Simulation summary

- Cd₄SeTe₃ (Cc, No. 9): PBEsol formation energy per atom -0.4 eV atom⁻¹
- KYAu10 (P6/mmm): PBEsol density of states within about 0.4 eV of the Fermi energy 0.387 states/eV per atom
- In₂GaAlO₆ (Cm, No. 8), uniaxially strained by +2.25% along [010], zero transverse strain: LDA strain energy per atom 3.498 meV atom⁻¹, uniaxial stress (+ tensile, − compressive) 4.948 GPa
- fcc titanium: PBE density of states within about 0.2 eV of the Fermi energy 1.718 states/eV per atom, average v_F 3.392 10⁵ m/s, shear modulus (VRH average) 36.90 GPa, Young's modulus E in the Hill approximation 99.31 GPa, C11 132.3 GPa, C12 94.81 GPa [measured: Ti (P63/mmc): Young's modulus = 107 GPa (>99% pure); Ti (hexagonal, P63/mmc): shear modulus = 44 GPa]
- Fe₂PtPd (P4/mmm, No. 123): MACE-MPA-0 (machine-learned potential) formation energy per atom -0.1 eV atom⁻¹
- MnBi₂S₄, 2D sheet: WC ionization energy 5.5 eV
- Cd₃ZnSe₄ (P3m1, No. 156), under uniaxial strain of +4.5% in the [112̄0] direction: SCAN directionally averaged hole effective mass (harmonic mean) 0.271 m₀
- SnGeS₂, 2D sheet, in the SnGeSe₂ lattice: PBEsol (remark: doubtful) ionization energy 4.9 eV
- Mg₂TlGa (F4̄3m, No. 216): rSCAN cell volume per atom 23 Å^3/atom
- Na2IrO3 (C2/m): HSEsol magnetic moment 0.2 μB/atom
- WMo3Se2Te6 (P3m1), -1.2% biaxial strain in the (0001) plane: r2SCAN+rVV10 unit-cell parameter a 3.439 angstrom, c 28.01 angstrom, D_calc 8.076 g cm⁻³, mean NN distance 2.654 angstrom, distance from tellurium to the closest atom in its first coordination shell 2.702 angstrom, longest Te–neighbour distance in the first coordination sphere 2.710 angstrom
- Mg₂Sn₂GeO₈ (C2/m, No. 12): r²SCAN mean bond length between the Mg site and its 4 nearest neighbours 1.951 angstrom